First-principles data

Task: estimate the r2SCAN+rVV10 result for the etch step (*O)3Zr(OH) + HF(g) + H2O(g) → (*O)3ZrF + H2O(g) + H2O(g) (HF replacing OH, with H2O as the proton's relay; Zr in place of the reacting Si atom) on hydroxylated (101) face of α-cristobalite (SiO2) bearing 4.9 Q³ silanols per nm² (1.63 nm² slab model).
Answer: HOMO level of the slab before the etch step (E_vac = 0) -8.20 eV, lowest unoccupied level of the slab relative to the vacuum level before reaction -1.87 eV, highest occupied eigenvalue of the reacted slab, referenced to the vacuum level, with no gas-phase products present -8.23 eV and slab LUMO energy vs. vacuum after reaction, with any gas-phase product removed -1.77 eV

Q: What does r2SCAN+rVV10 give for hydroxylated monoclinic HfO2(001), with 7.6 bridging OH per nm², after adsorbing 7.6 HF per nm² (1.05 nm² cell) (remark: a rebuilt layer, which a real surface needn't reach)?
A: The E_VBM − E_vac of the slab is -6.79 eV and the E_CBM − E_vac of the slab is -2.04 eV.

Q: What does r2SCAN+rVV10 give for β-Si3N4(0001) with 6.0 NH2 and 6.0 NH per nm², after adsorbing 2.7 HCl per nm² (1.50 nm² cell)?
A: The E_VBM − E_vac of the slab is -5.53 eV and the E_CBM − E_vac of the slab is -0.86 eV.

Task: estimate the r2SCAN+rVV10 result for the etch step *OH + *OH → *O + H2O(g) (H2O forming from OH and a neighbouring OH; once the site has reacted with 2 HCl) on clean (100) facet of MgO (1.41 nm² slab model) (remark: the initial surface may have a lower form).
Answer: HOMO level of the slab before the etch step (E_vac = 0) -6.76 eV and lowest unoccupied level of the slab relative to the vacuum level before reaction -2.85 eV

Q: What does r2SCAN+rVV10 give for (2×1)-reconstructed Si(100) carrying one Cl on every dimer atom (A = 1.18 nm² per surface cell)?
A: The E_VBM − E_vac of the slab is -6.19 eV and the E_CBM − E_vac of the slab is -4.91 eV.

Q: What does r2SCAN+rVV10 give for the etch step (*Ge)3GeH + HF(g) + NH3(g) → (*Ge)3GeF + H2(g) + NH3(g) (HF replacing H, with NH3 as the proton's relay) on H/Ge(111) at a coverage of one H on every top-layer Ge atom (1.25 nm² slab model) (remark: its k-points omit Γ, so the gap may be too wide)?
A: The HOMO level of the slab before the etch step (E_vac = 0) is -4.69 eV, the lowest unoccupied level of the slab relative to the vacuum level before reaction is -3.20 eV and the highest occupied eigenvalue of the reacted slab, referenced to the vacuum level, with no gas-phase products present is -4.99 eV.

Task: estimate the r2SCAN+rVV10 result for the etch step *Ti + *OH + HBr(g) → *Ti-Br + H2O(g) (HBr turning OH into H2O; once the site has reacted with 1 HBr) on bare anatase TiO2(101) (1.16 nm² cell).
Answer: highest occupied eigenvalue of the reacted slab, referenced to the vacuum level, with no gas-phase products present -7.30 eV, slab LUMO energy vs. vacuum after reaction, with any gas-phase product removed -5.44 eV and change in supercell dipole along the outward surface normal, from the pre-reaction surface to the post-reaction surface free of gaseous products -0.09 e Å

Q: What does r2SCAN+rVV10 give for the etch step (*Ge)(*Si)GeCl2 + Cl2(g) → (*Si)GeCl3 + *GeCl (Cl2 breaking the Ge-Ge back bond; once the site has reacted with 1 Cl2) on Cl-terminated Si0.5Ge0.5(100)-(2×1) with one Cl per dimer atom (at the Ge that starts bonded to Cl at 2.18, Cl at 2.27, Si at 2.44 and Ge at 2.52 Å, whose 2.52 Å bond breaks, 1.22 nm² cell) (remark: includes the strain of a crowded layer; its k-points omit Γ, so the gap may be too wide; one random arrangement of the alloy)?
A: The HOMO level of the slab before the etch step (E_vac = 0) is -6.29 eV and the lowest unoccupied level of the slab relative to the vacuum level before reaction is -4.86 eV.

Q: What does r2SCAN+rVV10 give for the etch step SF4(g) → F (on 1 Al) + SF3 (near the surface, with no covalent bond to it), where the SF3 is held as a cation (SF4 breaking its S-F bond) on adsorbate-free (0001) surface of alpha-phase Al2O3 (1.37 nm² slab model)?
A: The HOMO level of the slab before the etch step (E_vac = 0) is -6.70 eV, the lowest unoccupied level of the slab relative to the vacuum level before reaction is -1.34 eV and the dipole change Δμ per cell along the outward surface normal (TS minus starting surface) is -0.05 e Å.

Q: What does r2SCAN+rVV10 give for a full inhibitor layer of 3-hexyne (bound by hexyne + H* → C6H11*) on native oxide of tungsten, modeled as amorphous WO3 with 4.1 OH per nm² (2.7 molecules per nm² in a 1.46 nm² surface cell) (remark: one patch of a glass that a learned potential made)?
A: The highest occupied state of the slab referenced to the vacuum level is -5.41 eV and the conduction-band edge of the slab with respect to the vacuum level is -4.17 eV.

Task: estimate the r2SCAN+rVV10 result for a neutral C atom on Si's site in clean Si(001)-2×1, strained by +1.5% in its plane (lateral cell size 2.44 nm²) (remark: its k-points omit Γ, so the gap may be too wide).
Answer: highest occupied level of the slab (with C in the top atomic layer, relative to vacuum) -5.21 eV, lowest unoccupied level of the slab (with C in the top atomic layer, relative to vacuum) -4.79 eV, highest occupied level of the slab (with C in the second atomic layer, relative to vacuum) -5.21 eV and lowest unoccupied level of the slab (with C in the second atomic layer, relative to vacuum) -4.91 eV

Q: What does r2SCAN+rVV10 give for the etch step *Al + *OH + HF(g) + NH3(g) → *Al-F + H2O(g) + NH3(g) (HF turning OH into H2O, with NH3 as the proton's relay) on AlN(0001), with OH on three in four of the top Al atoms and H2O on the rest (1.00 nm² cell) (remark: one edge is a state of the slab's back; the polar slab has an unscreened field; the surface is metastable, as it has a lower form)?
A: The HOMO level of the slab before the etch step (E_vac = 0) is -6.93 eV and the lowest unoccupied level of the slab relative to the vacuum level before reaction is -3.46 eV.

Q: What does r2SCAN+rVV10 give for initially bare diamond(100), with symmetric dimers (2×1), after adsorbing 11.9 H per nm² (1.01 nm² cell) (remark: r2SCAN+rVV10's magnetism here may be an artefact; this method missed its lab check on level shifts)?
A: The E_VBM − E_vac of the slab is -4.71 eV and the E_CBM − E_vac of the slab is -2.22 eV.

Task: estimate the r2SCAN+rVV10 result for the reaction O-H* + SiCl4 → O-SiCl3* + HCl (first ligand exchange) on a-InGaZnO4 (6.9 OH/nm²) (lateral cell size 1.16 nm²) (remark: one patch of a glass that a learned potential made).
Answer: position of the slab's highest filled level on the vacuum scale following the reaction and release of any volatile product -6.06 eV, E_LUMO of the reacted slab vs. vacuum (any gas-phase product removed) -4.24 eV and Δμ⊥ per cell after the step vs. the surface before it (positive outward, any gas product removed) -0.17 e Å

Task: estimate the r2SCAN+rVV10 result for Cl/GaAs(110) with 3.0 Cl atoms nm⁻² adsorbed on the originally clean surface (A = 1.35 nm² per surface cell) (remark: a rebuilt layer, which a real surface needn't reach; this method missed its lab check on level shifts).
Answer: E_VBM − E_vac of the slab -5.84 eV and E_CBM − E_vac of the slab -4.63 eV

Task: estimate the HSE06-D3(BJ)//r2SCAN+rVV10 result for NiCl2(10-14) (1.44 nm² cell).
Answer: E_VBM − E_vac of the slab -7.54 eV and E_CBM − E_vac of the slab -3.88 eV

Task: estimate the r2SCAN+rVV10 result for a neutral Sn atom on Si's site in (11-20) face of 4H-SiC terminated by hydrogen (lateral cell size 1.07 nm²) (remark: its k-points omit Γ, so the gap may be too wide).
Answer: highest occupied level of the slab (with Sn in the top atomic layer, relative to vacuum) -5.37 eV, lowest unoccupied level of the slab (with Sn in the top atomic layer, relative to vacuum) -1.84 eV, highest occupied level of the slab (with Sn in the second atomic layer, relative to vacuum) -5.40 eV and lowest unoccupied level of the slab (with Sn in the second atomic layer, relative to vacuum) -1.87 eV

Task: estimate the r2SCAN+rVV10 result for the etch step *ZrF5 + HCl(g) → *ZrF5-Cl + H (on 1 O) (HCl splitting its H-Cl bond) on fluorinated monoclinic ZrO2(-111), with 18.0 F per nm² (1.33 nm² slab model) (remark: the surface is metastable, as it has a lower form).
Answer: HOMO level of the slab before the etch step (E_vac = 0) -9.62 eV, lowest unoccupied level of the slab relative to the vacuum level before reaction -4.91 eV and dipole change Δμ per cell along the outward surface normal (TS minus starting surface) -0.10 e Å

Q: What does r2SCAN+rVV10 give for the reaction PH2C(CH3)3(g) → PHC(CH3)3* + H* (dissociative adsorption; PHC(CH3)3 goes to the In atom and H to the P atom) at two top atoms that surface each other across a trough (bare In and bare P) on clean InP(110) surface (lateral cell size 1.47 nm²) (remark: its k-points omit Γ, so the gap may be too wide)?
A: The E_HOMO (slab, vs. vacuum, before reaction) is -5.61 eV and the slab LUMO energy relative to vacuum before the reaction step is -3.66 eV.